When NbPt3 [I4/mmm, no. 139] (-1.2% (001) biaxial strain) is calculated with vdW-DF3-opt1 (remark: doubtful: the average over energy may be far from the value at the Fermi level itself, and can even change the other way), the DOS within ~0.2 eV of EF is 0.533 states/eV per atom.
We ran DFT (PBEsol) on ZrVMo2N4 [P3m1] and found that its DOS within ~0.2 eV of EF is 0.452 states/eV per atom.
When TiPt3 [Pmmn, no. 59] is calculated with HSEsol, the DOS within ~0.2 eV of EF is 0.246 states/eV per atom.
When Ag3SiTe4 [I-42m] (on the lattice of Cu3SiTe4) is calculated with HSE06 hybrid DFT, the DOS within ~0.2 eV of EF is 0.442 states/eV per atom.
When PdIn5 [P4/mmm] (-1.5% uniaxial strain along [110]) is calculated with HSE06 hybrid DFT, the DOS within ~0.2 eV of EF is 0.343 states/eV per atom.
When BaMgCu [P4/nmm] is calculated with HSE06 hybrid DFT, the DOS within ~0.2 eV of EF is 0.616 states/eV per atom.
We ran r2SCAN meta-GGA on CaCu3PdZn2 [Fmm2, no. 42] ((001) in-plane biaxial strain of +1.6%, no out-of-plane cell relaxation) (remark: doubtful) and found that its DOS within ~0.2 eV of EF is 0.341 states/eV per atom.
When Co2AuSn [P4/mmm, no. 123] (+1% (100) biaxial strain) is calculated with MVS, the DOS within ~0.2 eV of EF is 1.212 states/eV per atom, the average Fermi velocity is 2.470 10⁵ m/s, the spin polarization ratio near the Fermi energy is -68.80 % and the largest local magnetic moment (spin contribution) is 1.456 μB.
When TaSe2 [Fmm2] (+2% biaxial strain in the (010) plane, other dimensions held) is calculated with r2SCAN-L, the DOS within ~0.2 eV of EF is 0.858 states/eV per atom and the average Fermi velocity is 2.413 10⁵ m/s.
We ran optB88-vdW on PdNb2S6 [C2/m] (at 1.5 GPa) and found that its DOS within ~0.2 eV of EF is 0.170 states/eV per atom.
We ran r2SCAN+D3(BJ) on PdV2S6 [C2/m, no. 12] and found that its DOS within ~0.2 eV of EF is 0.658 states/eV per atom.
We ran r2SCAN meta-GGA on Cr4Zn2CAs [P-3m1, no. 164] and found that its DOS within ~0.2 eV of EF is 0.626 states/eV per atom, its spin polarization ratio near the Fermi energy is 26.59 % and its largest local magnetic moment (spin contribution) is 3.460 μB.
We ran DFT-LDA on TiSe [Pnma] (+1.6% uniaxial strain along [001]) and found that its DOS within ~0.2 eV of EF is 0.597 states/eV per atom.
We ran DFT (PBEsol) on BaCuTe2 [P4/nmm] (-0.5% biaxial strain in the (001) plane) and found that its DOS within ~0.2 eV of EF is 0.201 states/eV per atom, its strain energy per atom is 0.426 meV/atom and its ⟨σ∥⟩ (tension positive) is -0.507 GPa.
We ran r2SCAN meta-GGA on PdCuSb4 [P4/mmm, no. 123] and found that its DOS within ~0.2 eV of EF is 0.419 states/eV per atom.
We ran v2-sregTM on MnTe2 (manganese ditelluride) [Pnnm, no. 58] and found that its DOS within ~0.2 eV of EF is 0.256 states/eV per atom and its largest local magnetic moment (spin contribution) is 1.579 μB. In experiments on MnTe2 (pyrite, Pa-3), the ordered moment is 5 μB (for Mn).